[DFT-PBEsol] La2AuO2 (No. 139): electrical resistivity at 300 K = 24.6 uOhm cm
[DFT-r2SCAN] CdZr (No. 129): electrical resistivity at 300 K = 30.5 uOhm cm
[DFT-PBEsol] AuLi2Zn (No. 216): electrical resistivity at 300 K = 9.2 uOhm cm
[DFT-r2SCAN] La2SbTe (No. 123): electrical resistivity at 300 K = 24.0 uOhm cm
[DFT-r2SCAN] SrCuIn3 (No. 107): electrical resistivity at 300 K = 12.4 uOhm cm
[DFT-PBEsol] ZrCu2Ga (No. 225): electrical resistivity at 300 K = 22.1 uOhm cm
[DFT-PBEsol] SrLaGa2 (No. 38): electrical resistivity at 300 K = 132.5 uOhm cm
[DFT-r2SCAN] RuIr2 (No. 164): electrical resistivity at 300 K = 7.3 uOhm cm